Mo3WN4 [P63mc] / r2SCAN meta-GGA / energy of formation: -0.5 eV per atom
Mo2W2ZrHf [Imm2] / WC / density of states within about 0.2 eV of the Fermi level: 0.490 states/eV per atom
InScN2 [C2/m], biaxially strained by +1% in the (001) plane / DFT (PBEsol) (remark: doubtful) / mean electron mass: 0.17 electron masses
GeSn4 [R-3m], -1.2% uniaxial strain along [010] / r2SCAN meta-GGA / calculated band gap: 0.0 eV
MgZnSi2O6 [Cm] / r2SCAN meta-GGA / volume: 10 Å³ per atom
K2LiVS4 [Fddd], +1% biaxial strain in the (001) plane / r2SCAN+rVV10 / hole mass (harmonic mean over directions): 1.716 m_e
Ga4P3As [Amm2] / MACE-MPA-0+D3(BJ) (machine-learned potential) / elastic Debye temperature: 366.9 K
LuYO3 [R32] / SevenNet-0 (machine-learned potential) / energy of formation: -3.6 eV per atom
alpha-Sn2P2O7 [P21/c], +3% biaxial strain in the (001) plane, other dimensions held / DFT (PBEsol) / energy relative to the unstrained cell: 5.251 meV/atom / mean in-plane stress, positive in tension: 2.075 GPa
TaN (tantalum mononitride) [P63mc] / PET-OMat-S (machine-learned potential) / shear modulus (Hill average): 10.28 GPa / Young's modulus (Hill average): 30.39 GPa / energy relative to the P-62m structure: 434.9 meV/atom / Poisson's ratio (Hill average): 0.479 / longitudinal speed of sound in a polycrystal: 4.518 km/s / transverse speed of sound in a polycrystal: 0.915 km/s [observed: TaN (hexagonal): Young's modulus 590 GPa]
Zr2PbBaO6 [Amm2], biaxially strained by +1.2% in the (001) plane / HSE06@PBE / calculated band gap: 4.8 eV
LiBr (lithium bromide) [Fm-3m], constrained to the LiCl lattice / SCAN / bulk modulus: 66 GPa [observed: unstrained LiBr (NaCl structure, Fm-3m): bulk modulus 23.8 GPa (298 K, adiabatic)]
sudburyite (PdSb) [P63/mmc], +3% biaxial strain in the (10-10) plane / MACE-MPA-0 (machine-learned potential) / energy relative to the unstrained cell: 11.65 meV/atom / mean in-plane stress, positive in tension: 2.823 GPa
MoWSeTe3 [P3m1] / rev-vdW-DF2 / lattice constant a: 3.478 Å / lattice constant c: 13.81 Å / density: 8.512 g/cm³ / mean distance to the nearest neighbour: 2.675 Å
Ni13LaGd2C2 [P6/mmm] / PBE+U / volume: 13 Å³ per atom
Al2BiLaO6 [I-42m] / SCAN (remark: doubtful: it includes the strain energy of another functional's geometry) / energy of formation: -3.0 eV per atom